Simulation summary

Ag2InSe2S(010) surface [Cc], 12.5 Å thick layer by DFT (PBEsol) → γ_surf 0.4 J m⁻²
Ba2InO3F [P4/nmm], (100) surface, 6.2 Å film by r2SCAN meta-GGA → γ_surf 0.8 J m⁻²
ZnO [I4cm], (110) surface, 13.5 Å film by DFT (PBEsol) → γ_surf 1.0 J m⁻²
ZnVO3(010) surface [Cmcm], 10.2 Å thick layer by r2SCAN meta-GGA → γ_surf 0.8 J m⁻²
WTi2SiC4 [P3m1], (11-20) surface, 8.1 Å film by SOGGA (remark: doubtful: it includes the strain energy of another functional's geometry) → γ_surf 2.1 J m⁻²
MgIr4 [I4/m], (110) surface, 17.2 Å film by HSEsol (remark: doubtful: it includes the strain energy of another functional's geometry) → γ_surf 3.6 J m⁻²
La2AlSi [Pmc21], (010) surface, 6.1 Å film by PET-OMAD-S (machine-learned potential) → γ_surf 0.8 J m⁻²
Ti3TaIn2 [P-3m1], (10-10) surface, 12.1 Å film by MACE-MPA-0 (machine-learned potential) → γ_surf 1.5 J m⁻²
V3CrMn(001) surface [Cmcm], 4.0 Å thick layer by DFT (PBEsol) → γ_surf 3.2 J m⁻²
RbNaO(100) surface [P4/nmm], 6.1 Å thick layer by BLYP+D3(BJ) (remark: doubtful: it includes the strain energy of another functional's geometry) → γ_surf 1.0 J m⁻²
MgLa2MnO6 [R-3], (11-20) surface, 8.2 Å film by SevenNet-l3i5 (machine-learned potential) → γ_surf 1.0 J m⁻²
Sc3Ru2Al [P4/mmm], (101) surface, 12.3 Å film by HSE06 hybrid DFT (remark: doubtful: it includes the strain energy of another functional's geometry) → γ_surf 2.1 J m⁻²